Computed values

Calculations on SnTi2Ca2O8 (space group C2/m, no. 12) with DFT-HSE06 yield a Ca–neighbour distance averaged over the 6 closest atoms of 2.372 Å. With DFT-HSE06, we obtain for VMgCa2O4 (space group Cmmm, no. 65) (remark: not the ground state) a Ca–neighbour distance averaged over the 6 closest atoms of 2.278 Å.